{"formula": "SnSi7", "sg": "Amm2, orthorhombic", "xc": "DFT-r2SCAN", "volume [Å³ per atom]": 21.7}